Calculated properties

Formula & Case & Theory & Remark & E$_{seg}$,min (from a bulk Cu substitutional site, negative if bound) [eV] \\
\hline
Si at the Σ27 (115)[1-10] symmetric tilt grain boundary in fcc Cu & one solute atom per 1.00 nm² & PBEsol & the same calculation in r2SCAN missed its lab check & -0.13 \\